DFT results

When an O atom (bonded to 1 In, 1 Ga and 2 Zn at 1.88 to 2.14 Å) in glassy InGaZnO4 (defect-free quenched configuration #6) is calculated with HSE06 on r2SCAN geometries (remark: such values missed their lab check; a learned potential made the glass), the quadrupole coupling C_Q of ¹⁷O is 2.32 MHz.